| Formula | Symmetry | System | Method | Remark | Result |
|---|---|---|---|---|---|
| ZrNbSe2Te2 | No. 10 | chlorine replacing tellurium (Cl(Te)), 1 in every 8 substituted | MACE-MPA-0 (machine-learned potential) | doubtful: it includes the strain energy of another functional's geometry | substitution energy -1.32 eV |
| Sr2Zn3SnGe4 | No. 115 | neutral germanium-on-zinc antisite (Ge(Zn)) (5-fold site), calculated in a cell of 30 atoms | PBEsol | - | density of states within about 0.4 eV of the Fermi level 0.287 states/eV per atom |
| La2CoIr3 | No. 166 | - | MACE-MPA-0 (machine-learned potential) | - | formation energy -0.58 eV/atom |
| Ca4Al2N (110) | No. 141 | 8.5-Å-thick slab | HSE06 | - | calculated band gap 0.00 eV |
| Cr3CoTe8 | C2/m | sheet, 2 layers | rVV10 | - | density of states within about 0.2 eV of the Fermi level 0.621 states/eV per atom; spin polarisation near the Fermi level 23.79 %; largest spin moment on one atom 2.739 μB |
| CuNbO3 (010) | No. 2 | 9.0-Å-thick slab | r2SCAN+D3(BJ)-ATM | - | electron affinity 4.01 eV |
| Sc6MnGa5 (001) | No. 71 | 20.8-Å-thick slab | HSE06 | doubtful: it includes the strain energy of another functional's geometry | surface energy 1.31 J/m2 |
| Ga6PAs2Sb3 | No. 8 | neutral phosphorus-on-gallium antisite (P(Ga)) (next to 2 As and 2 Sb), 36-atom cell, chemical potentials of the pure elements | r2SCAN | doubtful | formation energy 2.21 eV |
| Sc2Se2Te | No. 71 | - | LDA | - | hole mass (harmonic mean over directions) 0.219 m_e |
| Hf2RhAu3 | No. 99 | - | r2SCAN | - | volume 17.8 Å³/atom |
| ordered In0.875Al0.125Sb | No. 38 | neutral interstitial indium (In(i)), 32-atom cell, chemical potentials of the pure elements | PBEsol | doubtful | formation energy 1.44 eV |
| Ag4Al5 | P-1 | - | PET-MAD-S 1.6 (machine-learned potential) | - | bulk modulus 95 GPa |
| Y2Sc2Ge2N (100) | No. 139 | 8.5-Å-thick slab | LDA | - | density of states within about 0.2 eV of the Fermi level 0.653 states/eV per atom |
| Ta4NbGe | No. 38 | - | PBEsol | - | formation energy -0.13 eV/atom |
| K2LiAlH6 | Fm-3m | - | SevenNet-0+D3(BJ) (machine-learned potential) | - | volume 11.4 Å³/atom |
| Hg2Zn4S3Se3 | No. 1 | phosphorus replacing sulfur (P(S)) (site 2 of 3), 1 in every 6 substituted | r2SCAN | - | substitution energy 1.84 eV |